1. α-aluminium oxide, La–Zn complex (La_{Al}–Zn_{Al}), charge 0, spin 1/2, about C1 symmetry, nucleus: Al with 6 O at 1.85 to 1.96 Å, 1.9 Å from the atom with the most spin: DD-PBE0 on HSE06 geometries (remark: the isotropic part lacks core polarization) isotropic ²⁷Al hyperfine coupling a -12.4 MHz, axial ²⁷Al hyperfine coupling b (A∥ = a + 2b) 2.05 MHz